Task: estimate the r²SCAN+rVV10 result for the (001) surface of Cd6Si2As5Cl5 (C2).
Answer: E_surf 0.35 J/m²

Task: estimate the r²SCAN result for orthorhombic Mo₃OsPt₂ (Pmma, no. 51).
Answer: density ρ 16.00 g cm⁻³, E_hull (compound itself excluded from the hull) -27 meV/atom, cohesion energy 6.30 eV/atom and density of states at the Fermi energy 0.56 per eV per atom

Q: What does HSE06 give for rhombohedral InLuSe₂ (R3̄m, no. 166)?
A: The calculated band gap is 0.91 eV.

Q: What does r²SCAN give for rocksalt MnN?
A: The E_f is -0.59 eV/atom.

Task: estimate the r²SCAN, with the LDA for the positron result for trigonal Au₁₄Ba₁₃Bi₁₄ (P3̄, no. 147).
Answer: lifetime of delocalized positrons in the perfect lattice 340 ps

Q: What does r²SCAN+rVV10 give for GaSi2As (R3m)?
A: The E_f is -0.17 eV/atom.

Q: What does r²SCAN+U give for tetragonal GeNiO₄Zn (P4₁22, no. 91)?
A: The calculated band gap is 2.58 eV.

Task: estimate the r²SCAN result for monoclinic Ag₃Au₅Pt₄ (Cm, no. 8).
Answer: E_f -0.04 eV/atom

Task: estimate the r²SCAN result for ScTiTaOs4Al (P4/mmm).
Answer: atomic volume 15.1 Å³ per atom

Task: estimate the r²SCAN result for hexagonal As₂Fe₃Mn₃S (P6̄2m, no. 189).
Answer: magnetic moment per atom 0.00 Bohr magnetons per atom

Task: estimate the r²SCAN+U+rVV10 result for NiW2O7 (P2/c).
Answer: atomic volume 11.2 Å³ per atom

Q: What does r²SCAN give for MnNi3Al4 (P4/mmm)?
A: The E_f is -0.58 eV/atom.

Task: estimate the HSE06 result for PoO(TeO3) (Pnma).
Answer: minimum direct CB1–CB2 splitting near the CBM (HSE06, up to 5 eV) 0.00 eV

Q: What does r²SCAN give for interstitial He in ZrNiSiTe (P4/nmm)?
A: The net spin moment change of the simulation cell after inserting one helium atom is 0.00 Bohr magnetons.

Q: What does the study of adsorption in HSE06 (starting from r²SCAN+rVV10's structures) give for the (011) surface of Ag5Hf2F13 (P-1)?
A: The CO adsorption energy (HSE06) is -0.72 eV.

Task: estimate the r²SCAN+U result for Na3Ni2SbO6 (C2/m).
Answer: density ρ 5.17 g cm⁻³ and E_hull (compound itself excluded from the hull) -49 meV/atom

Q: What does r²SCAN give for monoclinic Al₄O₉Zn₃ (C2/c, no. 15)?
A: The self-trapping energy E_ST of a hole is 0.81 eV and the energy of the self-trapped hole level above the valence band maximum is 2.03 eV.

Q: What does r²SCAN+U+rVV10 give for In2W2O7 (P21/c)?
A: The magnetic moment per atom is 0.00 Bohr magnetons per atom.

Q: What does r²SCAN give for triclinic Ba₇CdO₂₈Sr₆ (P1̄, no. 2)?
A: The compression modulus is 75 GPa.

Q: What does r²SCAN give for Ba3Ca4H12BrCl (I4mm)?
A: The shear modulus μ is 23 GPa and the Young's modulus E is 56 GPa.

Q: What does HSE06 give for tetragonal AgBa₄F₄LiNa₂Te₄ (P4̄m2, no. 115)?
A: The calculated band gap is 3.04 eV.

Task: estimate the r²SCAN+U result for triclinic Cr₂NiO₇ (P1̄, no. 2) (remark: the magnetic order is undecided).
Answer: highest magnetic moment on any atom 1.67 Bohr magnetons, magnetization 0.00 T and energy of the lowest non-ferromagnetic order relative to the ferromagnetic state 0.0 meV per magnetic atom

Q: What does B3LYP give for triclinic BeCu₁₅Ge₇LaS₃₂Zn₈ (P1, no. 1)?
A: The density ρ is 4.07 g cm⁻³ and the E_hull (compound itself excluded from the hull) is 37 meV/atom.

Task: estimate the r²SCAN+rVV10 result for TeO3 (P21/m).
Answer: magnetic moment per atom 0.00 Bohr magnetons per atom